Computed values

## PtTiP₂Cl₂ in P2/m, monoclinic
DFT (r2SCAN) results
average nearest-neighbor distance at the 6-coordinate Ti site: 2.527 Å

## Ti₂W₂S₇Se in Cm, monoclinic
PBE+D3(BJ) results
average nearest-neighbor distance at the 6-coordinate Ti site: 2.437 Å